A surface Pd atom (bonded to H and 9 Pd, and to Si of the adsorbate; 0.1 Å above the adsorbate-free surface's top heavy atom; one of 4 alike) beside reacted Si2H6 (split into 2 × SiH (on Pd) and 4 × H (on Pd)) on pristine Pd(111) (adsorbed at a surface density of 0.95 × 10¹⁴ per cm²) was studied in PBEsol ΔSCF on r²SCAN+rVV10 geometries (remark: its lab check passed, but had no case like this; other products may be lower), where its Pd 3d5/2 binding energy (referenced to the Fermi level, calibrated to one measured line) equals 335.97 eV and its Pd 3d5/2 chemical shift referenced to the substrate's own Pd 3d5/2 line equals 0.89 eV.